First-principles data

- amorphous ternary oxide containing gallium and zinc in a mole ratio of 2 to 1, Ga atom (bonded to 4 O; 3.71 Å from the defect) at an O vacancy holding one H (charge +1; as H on metal; the missing O was bonded to 2 Ga and 1 Zn; nearest metals Ga at 1.8 Å, Zn at 2.1 Å, Ga at 2.7 Å, Ga at 3.6 Å and Ga at 3.6 Å): DFT (r2SCAN) (remark: such values missed their lab check; a learned potential made the glass) ⁷¹Ga quadrupole coupling C_Q (eQV_zz/h) -15.2 MHz, EFG asymmetry parameter η 0.89
- nitrided 4H-SiC/SiO₂ stack with (0001) and (000-1) interfaces, Si atom (bonded to 2 O at 1.62 to 1.63 Å and 2 N at 1.67 to 1.92 Å; 2.5 Å from the defect's centre; 1.7 Å into the amorphous SiO2 from the interface at the Si face (0001) of 4H-SiC) at an O vacancy (charge +2; 3.9 Å into the amorphous SiO2 from the interface at the Si face (0001) of 4H-SiC) in a stack: HSE06 ΔSCF (remark: atoms' shifts narrowly missed their lab check; one small model of the interface; the frozen core made Si's shifts 12% too large in test molecules; includes this model's interface dipole; not converged with the cell's size) EB(Si 2p) − ⟨EB⟩(Si 2p inside defect-free 4H-SiC) 3.53 eV
- (111) facet of In₂O₃ in the bixbyite structure, hydroxylated to 3.4 bridging OH per nm², adsorbed product of the step O-InMe2* + O3 → O-InMe(CH2-OOOH)* (earlier: InMe3 binds at O-H and loses Me as CH4), surface coverage 0.56 nm⁻²: r2SCAN on r2SCAN+rVV10 geometries (remark: the product may have lower forms) E_vac(with adsorbate) − E_vac(without adsorbate) 0.11 eV
- ordered Mg₀.₅Zn₀.₅Se in P-4m2, Cl interstitial defect, ordered phase of the alloy: r2SCAN+rVV10 (remark: a lower state may be missing; the guest may have taken a host atom's site) no. of unpaired e⁻ (charge +1) 0.0
- monoclinic HfO2 in P21/c, Lu on Hf's site, charge 0, spin 1/2, about C1 symmetry, nucleus: O with 2 Hf at 2.00 to 2.09 Å and 1 Lu at 2.14 Å, 2.86 Å from the atom with the most spin: hybrid DFT (HSE06) (remark: a lower, rearranged state exists) p-orbital spin population in the atom's PAW sphere 0.021 electrons
- EtSH adsorbed on bare tetragonal W2N(001), of the β-Mo2N type, non-dissociative adsorption, θ = 0.68 nm⁻²: r2SCAN+rVV10 (remark: the surface is metastable, as it has a lower form; at best metastable, as a reacted form is lower in r2SCAN+rVV10) shortest bond from adsorbate S to surface W 2.46 Å, largest-magnitude change in S-C bond length on adsorption (signed) 0.022 Å, largest-magnitude change in C-H bond length on adsorption (signed) 0.015 Å, largest-magnitude change in S-H bond length on adsorption (signed) 0.010 Å
- ordered Hf₀.₅Zr₀.₅O₂ in Pc, W incorporated on the Hf sublattice complexed with La incorporated on the Hf sublattice, polar orthorhombic phase, Hf and Zr in alternate (001) planes, charge -2, spin 3/2, about C1 symmetry, nucleus: Zr with 7 O at 2.08 to 2.22 Å, 3.43 Å from the atom with the most spin: DD-PBE0 on HSE06 geometries (remark: hardly checked against measurements for such a metal; the isotropic part is numerically unsure by about 3 MHz; the isotropic part lacks core polarization) isotropic component of the ⁹¹Zr hyperfine tensor -6.86 MHz
- α-cristobalite SiO₂(101) slab with 4.9 single Si–OH groups per square nanometer of surface, reaction O-H* + ZrCp(NMe2)3 → O-Zr(NMe2)3* + CpH (first ligand exchange), simulation box cross-sectional area: 1.63 nm2: RPBE//r2SCAN+rVV10 (remark: not checked against measurements; other bonds change too) net energy change from isolated reactants to isolated products -1.05 eV, reaction energy ΔEr before product desorption, referenced to the separated reactants -0.02 eV
- the reaction HfH(NH2)CpCl* → HfH(NH2)(Cp)* + Cl* on Hf/N-terminated HfN(100): rev-vdW-DF2 (remark: this method puts whole depositions too far uphill) reaction energy E_rxn, non-interacting separate adsorbates 0.31 eV
- O-deficient antipolar orthorhombic (Pbca) Hf₀.₅Zr₀.₅O₂ with 1.56% of the O sites vacant, uncompensated, lattice-matched to the polar phase's (001) plane under 0% biaxial strain, own minimum-energy orientation, cation disorder from a single Hf₁₆Zr₁₆O₆₃ SQS: DFT (r2SCAN) (remark: not checked against measurements) smallest of the three pseudocubic lattice parameters 5.027 Å, intermediate edge length of the pseudocubic cell 5.052 Å, maximum pseudocubic lattice parameter 5.264 Å
- bare Al(111), O atom (in C5O5W; bonded to C; one of 5 alike) of the adsorbed product of the step W(CO)6 → W(CO)5* + CO*, coverage 0.91 per nm²: RPBE ΔSCF on r2SCAN+rVV10 geometries (remark: its lab check passed, but had no case like this; the product may have lower forms) O 1s binding energy (referenced to the Fermi level, calibrated to one measured line) 532.60 eV
- SiGe (F-43m) with S on 6.25% of the Ge sites (1.5×10²¹ cm⁻³), ordered alloy, periodic array of neutral dopants, at the undoped r2SCAN lattice, no spin-orbit coupling: DFT (r2SCAN) (remark: not checked against measurements; its carriers are neither clearly free nor bound; the conduction band edge is ill-defined) doping-induced shift of the lowest level of the split conduction band edge -0.323 eV, spectral weight (split conduction band edge, lowest level) 63 %, doping-induced energy shift of the second level from the bottom of the split CB edge manifold 0.256 eV, CB-edge spectral weight in the 2nd-lowest split level 30 %
- amorphous ternary oxide containing gallium and zinc in a mole ratio of 1 to 2, Zn atom (bonded to 4 O; 3.63 Å from the defect) at an O vacancy holding two H (charge +2; as one H on metal and a hydroxyl; the missing O was bonded to 2 Ga and 1 Zn; nearest metals Ga at 1.9 Å, Ga at 1.9 Å, Ga at 2.9 Å, Zn at 3.0 Å and Zn at 3.3 Å): HSE06 on r2SCAN geometries (remark: such values missed their lab check; a learned potential made the glass) electric quadrupole interaction constant C_Q(⁶⁷Zn) 32.0 MHz
- reaction Rh(cod)(Cp)* → Rh(cyclo[CCHCHCHCH])(cod)* + H* on Rh(111) precovered with 7.6 CO per nm², 1.57 nm² cell, cod: 1,5-cyclooctadiene: harmonic transition-state theory on r2SCAN+rVV10//rev-vdW-DF2 (remark: the same calculation in rev-vdW-DF2 missed its lab check on clean surfaces' barriers; the slab's lower magnetic state isn't used; may be too fast, as any rise to the separated fragments isn't counted) lg(k_fwd/s⁻¹) at 200 °C 4.2, lg(k_fwd/s⁻¹) at 300 °C 5.9, lg(k_fwd/s⁻¹) at 400 °C 7.1
- ruthenium dioxide in P4₂/mnm, C interstitial defect, another low-energy site, C next to 3 O, host Ru displaced off lattice sites, 1.12 Å from the nearest ideal Ru site: PBEsol on rescaled r2SCAN geometries (remark: not checked against measurements; run without spin, though r2SCAN would give the crystal moments) ΔE without ZPE vs. the lowest-energy r2SCAN site (C next to 4 O) -0.02 eV
- hydroxylated rutile SnO₂(110) with 4.7 terminal and 4.7 bridging OH groups per nm², reaction O-H* + SiH3(NiPr2) → O-SiH3* + HNiPr2 (first ligand exchange), slab model with a 1.29 nm² lateral cell: transition-state theory on r2SCAN+rVV10 (remark: this method missed its lab check on barriers; a higher saddle may lie on the way; a lower path may exist; other bonds change too; sensitive to the slab's thickness) common logarithm of the rate constant in s⁻¹ for the adsorbed reactant to cross the barrier at 100 °C 11.1, common logarithm of the rate constant in s⁻¹ for the adsorbed reactant to cross the barrier at 200 °C 11.4, common logarithm of the rate constant in s⁻¹ for the adsorbed reactant to cross the barrier at 300 °C 11.5, common logarithm of the rate constant in s⁻¹ for the adsorbed reactant to cross the barrier at 400 °C 11.7
- beta-silicon nitride in P6₃/m, Mg incorporated on the Si sublattice complexed with B incorporated on the Si sublattice, charge 0, spin 1/2, about C1 symmetry, nucleus: Si with 4 N at 1.70 to 1.85 Å, 1.85 Å from the atom with the most spin: r2SCAN on HSE06 geometries Voronoi atomic spin population ρ -0.005 electrons
- amorphous ternary oxide containing indium and zinc in a mole ratio of 1 to 1, O atom (bonded to 1 In and 2 Zn; 2.96 Å from the defect) at interstitial H (charge +1; as a hydroxyl; nearest metals Zn at 2.5 Å, Zn at 2.6 Å, Zn at 2.6 Å, In at 2.6 Å and In at 2.8 Å): DFT (r2SCAN) (remark: such values missed their lab check; a learned potential made the glass) ¹⁷O quadrupolar coupling constant C_Q 4.25 MHz, EFG asymmetry parameter η 0.49
- N-on-O substitutional defect near the amorphous Al₂O₃/amorphous InGaZnO₄ heterointerface, 6.6 Å into the amorphous InGaZnO4 from interface 2, at a site bonded to 2 Ga + 1 In + 1 Zn, Fermi level at the VBM of amorphous InGaZnO4, against N2 molecules and O2 molecules: DFT (r2SCAN) (remark: one site in one model; not checked against measurements) defect formation energy in charge state 0 4.75 eV
- amorphous phase of In-Ga-Zn-O with 2:1:1 cation stoichiometry, O atom (neighbours Ga at 1.91 Å (which has 4 O), Zn at 1.99 Å (4 O), Zn at 2.06 Å (4 O), In at 2.27 Å (5 O); 2.94 Å from the defect) at an O vacancy with one H 2.0 Å away (charge 0; as H on metal; the missing O was bonded to 2 In and 2 Zn; the metals nearest to the vacant site are In at 2.1 Å, In at 2.2 Å, Zn at 2.2 Å, Zn at 2.4 Å and Zn at 3.4 Å): DFT (r2SCAN) (remark: not checked against measurements; a learned potential made the glass; it may ionize in a larger cell; this form is never the stable one in HSE06) ¹⁷O Fermi contact term -76.7 MHz, principal ¹⁷O hyperfine coupling constant of smallest magnitude -68.1 MHz, principal ¹⁷O HFCC (middle in magnitude) -68.4 MHz, largest-magnitude principal value of the ¹⁷O hyperfine tensor -93.4 MHz
- MoO₂(acac)2* → MoO(acac)2* + O* step on the (321) facet of Mo with a preadsorbed Si layer of 5.4 per nm², 1.67 nm² cell, acac: acetylacetonate: harmonic transition-state theory on RPBE//rev-vdW-DF2 (remark: may be too fast, as any rise to the separated fragments isn't counted) lg(k_fwd/s⁻¹) at 200 °C 11.0, lg(k_fwd/s⁻¹) at 300 °C 11.2, lg(k_fwd/s⁻¹) at 400 °C 11.4, log10 of the reactive sticking coefficient at 300 °C 0.0
- amorphous In-Ga-Zn oxide (In:Ga:Zn = 5:1:6), In atom (bonded to 5 O; 3.48 Å from the defect) at interstitial H (charge -1; as H on metal; nearest metals Zn at 1.7 Å, In at 1.9 Å, Zn at 2.2 Å, Zn at 3.3 Å and In at 3.5 Å): HSE06 on r2SCAN geometries (remark: such values missed their lab check, which had only other elements; a learned potential made the glass; usually not the lowest form at this charge) ¹¹⁵In quadrupolar coupling constant C_Q 225 MHz
- cubic Y2O3 in Ia-3, N on O's site next to N on O's site, charge +2, spin 1, about C2 symmetry: PBEsol on HSE06 geometries spin population summed over all N atoms 1.62 electrons, spin population summed over all O atoms 0.14 electrons, spin population summed over all Y atoms 0.23 electrons
- bare TiN(100) surface, one impact of a neutral 25 eV H atom, at normal incidence, lateral offsets 1.08 Å from N at the top and 1.12 Å from Ti 0.2 Å down from the top, surface at 0 K: r2SCAN molecular dynamics (remark: the total energy wasn't well conserved; one trajectory, not a mean; leaves out the loss to the electrons, which may be larger) maximum Ti recoil energy in the slab 0.93 eV, maximum N recoil energy in the slab 4.59 eV